Simulation summary

Ni₂B(0 0 1) slab in Pnma, 12.5 Å film by MS1 -> density of states within about 0.2 eV of the Fermi level 0.599 states/eV per atom
L12 Ni₃Ge(1 1 1) slab, 6.1 Å film by DFT (LDA) -> density of states within about 0.2 eV of the Fermi level 1.255 states/eV per atom
Ti₃RuPd₄(1 1 0) slab in P4/mmm, 6.7 Å film by DFT-r2SCAN -> density of states within about 0.2 eV of the Fermi level 0.858 states/eV per atom
WPtAu in P4/nmm by vdW-DF3-opt2 -> density of states within about 0.2 eV of the Fermi level 0.430 states/eV per atom
AgSb₂Te₄ in R-3m, two-dimensional crystal, 1 layer by LDA (VWN) -> density of states within about 0.2 eV of the Fermi level 0.479 states/eV per atom
Pt5Al in Cmmm by DFT-r2SCAN -> density of states within about 0.2 eV of the Fermi level 0.750 states/eV per atom
UNi2As2 in P4/nmm by DFT-HSE06 -> density of states within about 0.2 eV of the Fermi level 0.311 states/eV per atom, spin polarisation near the Fermi level 24.00 %, largest spin moment on one atom 2.069 μB
RuWO₅(1 0 0) slab in Pmma, 3.8 Å film by mBEEF (remark: doubtful) -> density of states within about 0.2 eV of the Fermi level 0.478 states/eV per atom
Fe₃Ga₂(10-11) slab in R-3m, 4.2 Å film by PBEsol+SOC -> density of states within about 0.2 eV of the Fermi level 0.995 states/eV per atom, largest spin moment on one atom 2.763 μB, largest orbital moment on one atom, in size 0.084 μB
Hf2Ru6C in Fm-3m, (111) surface, 9.1 Å film by DFT-r2SCAN -> density of states within about 0.2 eV of the Fermi level 1.062 states/eV per atom
GaAl₂C(10-10) slab in P6₃/mmc, 13.2 Å film by GAM -> density of states within about 0.2 eV of the Fermi level 0.198 states/eV per atom
RhAl₈ in I4/mmm by DFT-r2SCAN -> density of states within about 0.2 eV of the Fermi level 0.452 states/eV per atom
TaPt₅(1 0 0) slab in C2/m, 12.6 Å film by DFT-PBEsol -> density of states within about 0.2 eV of the Fermi level 0.870 states/eV per atom
La₃Pd₂NiSn₃(10-10) slab in P-62m, 19.7 Å film by optPBE-vdW -> density of states within about 0.2 eV of the Fermi level 0.464 states/eV per atom
PtPd₈As₂(1 1 0) slab in C2/m, 3.8 Å film by DFT (LDA) -> density of states within about 0.2 eV of the Fermi level 0.787 states/eV per atom
PdAuNiSn2 in P3m1 by DFT-PBEsol -> density of states within about 0.2 eV of the Fermi level 0.409 states/eV per atom, shear modulus (Hill average) 23.54 GPa, Young's modulus (Hill average) 66.40 GPa, elastic constant C11 157.7 GPa, elastic constant C12 118.2 GPa, elastic constant C13 89.34 GPa
RuRhAlSi(1 1 0) slab in F-43m, 8.3 Å film by HSE12s -> density of states within about 0.2 eV of the Fermi level 0.326 states/eV per atom
ordered Ta₁.₅Nb₀.₅Mo in P4/mmm by DFT-HSE06 -> density of states within about 0.2 eV of the Fermi level 0.818 states/eV per atom
SrCa₄Au₂(0 0 1) slab in P2₁/m, 8.1 Å film by DFT-HSE06 -> density of states within about 0.2 eV of the Fermi level 0.522 states/eV per atom
FeCoZn, (110)-oriented slab, about 10 Å thick, with Rh for the outermost Co by DFT-HSE06 -> density of states within about 0.2 eV of the Fermi level 0.168 states/eV per atom, spin polarisation near the Fermi level 28.73 %, largest spin moment on one atom 3.290 μB
In₂AlF₆(0 1 0) slab in C2/m, 3.6 Å film by DFT-r2SCAN -> density of states within about 0.2 eV of the Fermi level 0.060 states/eV per atom
SrNi₂Si in Pmmn by HSE12s -> density of states within about 0.2 eV of the Fermi level 0.268 states/eV per atom
IrSi(1 0 0) slab in P2₁/c, 4.2 Å film by optPBE-vdW -> density of states within about 0.2 eV of the Fermi level 0.286 states/eV per atom
Au₅Cu₂(0 0 1) slab in C2/c, 7.3 Å film by DFT-HSE06 (remark: doubtful: the cells may differ in a second way, such as a distortion that only some of them made, so their differences needn't come from the stated change) -> density of states within about 0.2 eV of the Fermi level 0.250 states/eV per atom